compound  symmetry  functional  superconducting critical temperature Tc at μ* = 0.10 [K]  superconducting critical temperature Tc at μ* = 0.16 [K]
cherepanovite (rhodium monoarsenide)  -  DFT (r2SCAN)  1.1  0.22
Cu  Fm-3m  DFT (r2SCAN)  0.00  0.00
monoclinic La5Ru2  C2/c  DFT (r2SCAN)  4.7  2.9
monoclinic NbB3  C2/c  DFT (PBEsol)  1.7  0.24
orthorhombic LaNi2Ga5  Immm  DFT (r2SCAN)  0.25  0.00
tetragonal Mg14ZnIn  P4/mmm  DFT (r2SCAN)  0.16  0.00
rhombohedral Sc2AsS  R-3m  DFT (r2SCAN)  0.22  0.00
NbW5  Cmmm  DFT (r2SCAN)  0.00  0.00
TaGa2Al  I-4m2  PBEsol + SOC  0.00  0.00
In5Bi3  I4/mcm  PBEsol + SOC  4.4  3.1
tetragonal Y2CuAuAl6  P4mm  DFT (r2SCAN)  0.00  0.00
orthorhombic LaNi  Cmcm  DFT (r2SCAN)  3.5  1.9
hexagonal Sc3As2Te  P6_3/mmc  DFT (r2SCAN)  0.00  0.00
hexagonal Zr6CuBi2  P-62m  DFT (r2SCAN)  0.31  0.00
tetragonal Mg2Pt5B  I4mm  DFT (r2SCAN)  0.00  0.00
titanium mononitride  -  DFT (r2SCAN)  15  8.5